formula	space group	case	method	remark	result
Mg5Cd2O7	R-3m	-	MACE-MPA-0 (machine-learned potential)	-	bulk modulus B 143 GPa
trigonal ordered PtS₁.₅Se₀.₅	P3m1	-	PBE+D3(BJ)	-	atomic volume 19.1 Å³ per atom
rhombohedral zinc silicon nitride	R3m	biaxial ε∥ = -2.4%, (0001) plane	DFT (LDA)	-	atomic volume 9.9 Å³ per atom
tetragonal tungsten mononitride	I4/mmm	-	DFT (PBE)	-	density of states N(E) averaged over approximately EF ± 0.2 eV 0.397 states/eV per atom; Fermi-surface average of vF 3.583 10⁵ m/s
cubic potassium hexabromotellurate(IV)	-	-	DFT (r2SCAN)	-	calculated smallest valence-to-conduction band gap at the same k-point 2.384 eV
orthorhombic KVOTe	Pmm2	-	SevenNet-0 (machine-learned potential)	doubtful: it relaxed to a cell whose proportions differ from the given one's by over 8%	atomic volume 27.9 Å³ per atom
Li2HgGa2As	P3m1	-	DFT (PBEsol)	-	formation energy per atom -0.29 eV/atom
NaBiO2	P4mm	-	PBE+D3(BJ)	-	electron effective mass 0.32 m_e
hexagonal LiSnN	P6₃mc	-	DFT (r2SCAN)	-	atomic volume 15.1 Å³ per atom
rhombohedral CuAuZn₂Ge₂	R3m	-	PET-OMat-S (machine-learned potential)	-	atomic volume 17.8 Å³ per atom
rhombohedral Ge₅Si₉	R3m	biaxial ε∥ = -0.5%, (10-10) plane	Tersoff (force field)	-	strain-induced change in total energy 0.595 meV per atom; direction-averaged in-plane stress σip (positive for tension) -0.932 GPa
tetragonal Sr₃Ru₂O₅Br₂	I4/mmm	biaxial ε∥ = -1.5%, (001) plane	DFT (PBEsol)	-	lattice parameter a 3.904 Å; unit-cell parameter c 26.55 Å; mass per unit volume 5.785 g/cm3; average nearest-neighbor distance 2.324 Å; distance from strontium to the closest atom in its first coordination shell 2.543 Å; maximum distance from Sr to its first-shell neighbors 2.958 Å
orthorhombic MnTlNiO₄	Imma	-	PBE+U	-	total magnetic moment per atom 0.28 μ_B/atom
monoclinic Zr₅TiN₆	C2/m	+4.5% strain along the [001] axis, no transverse cell relaxation	r2SCAN+rVV10	-	density of states N(E) averaged over approximately EF ± 0.4 eV 0.365 states/eV per atom
tetragonal Ba₂YCu₃O₈	P4/mmm	(001) biaxial strain, ε∥ = -3%, ε⊥ = 0	DFT (r2SCAN)	doubtful	density of states N(E) averaged over approximately EF ± 0.4 eV 0.375 states/eV per atom
alpha-cristobalite silicon dioxide	-	+2% uniaxial deformation along [001]	Tersoff (force field)	-	strain-induced change in total energy 0.907 meV per atom; stress along the uniaxial loading direction (positive for tension) 0.969 GPa